Calculated properties

- CaFeIrP2 in I-4m2, (100) surface, d_slab = 7.8 Å: GGA-PBEsol average nearest-neighbour interatomic distance 2.329 Å, distance between the top and bottom atomic planes of the slab 6.652 Å
- Ti3IrCo2 in P-3m1, (10-10) surface, d_slab = 7.3 Å: GGA-PBEsol average nearest-neighbour interatomic distance 2.433 Å, distance between the top and bottom atomic planes of the slab 5.970 Å, shortest interatomic distance 2.280 Å
- MgSn4Te5 in R-3m, (11-20) surface, 6.6 Å film: r²SCAN average nearest-neighbour interatomic distance 2.885 Å, distance between the top and bottom atomic planes of the slab 4.529 Å, shortest interatomic distance 2.716 Å
- Pd8AuSn2 in C2/m, (110) surface, d_slab = 7.8 Å: r²SCAN average nearest-neighbour interatomic distance 2.656 Å, distance between the top and bottom atomic planes of the slab 7.330 Å, shortest interatomic distance 2.616 Å
- Ba3Mg4La in P4/mmm, (110) surface, 14.6 Å film: r²SCAN average nearest-neighbour interatomic distance 3.546 Å, distance between the top and bottom atomic planes of the slab 12.59 Å, shortest interatomic distance 3.290 Å
- HfZrTaS6 in Cm, nanosheet, number of layers: 1: r2SCAN+D3(BJ) average nearest-neighbour interatomic distance 2.497 Å, out-of-plane distance between the outermost atoms 2.978 Å, unit-cell edge length a 3.543 Å, unit-cell parameter b 18.48 Å
- La2I5 in P21/m, (110) surface, d_slab = 7.7 Å: r²SCAN average nearest-neighbour interatomic distance 3.226 Å, distance between the top and bottom atomic planes of the slab 8.091 Å, shortest interatomic distance 3.154 Å
- MgFe6Ge4, (0001) slab, ≈13-Å-thick layer with the outermost Ge substituted by Si, indices in the ordered crystal's lattice basis: GGA-PBEsol average nearest-neighbour interatomic distance 2.453 Å, out-of-plane distance between the outermost atoms 11.74 Å, distance from a substituent to the closest unsubstituted atom of the slab 2.569 Å
- FeAuZn in P4/nmm, (110) surface, d_slab = 8.3 Å: r²SCAN average nearest-neighbour interatomic distance 2.528 Å, distance between the top and bottom atomic planes of the slab 6.755 Å, shortest interatomic distance 2.379 Å
- FeRh2Al3 in P4/mmm, (110) surface, d_slab = 8.3 Å: GGA-PBEsol average nearest-neighbour interatomic distance 2.494 Å, distance between the top and bottom atomic planes of the slab 6.492 Å, shortest interatomic distance 2.420 Å
- LiBeN in P21/c, (001) surface, d_slab = 9.4 Å: HSE average nearest-neighbour interatomic distance 1.697 Å, distance between the top and bottom atomic planes of the slab 9.117 Å, shortest interatomic distance 1.482 Å
- BaGaAl in P-6m2, (11-20) surface, 8.9 Å film: r²SCAN average nearest-neighbour interatomic distance 2.836 Å, distance between the top and bottom atomic planes of the slab 7.017 Å, shortest interatomic distance 2.454 Å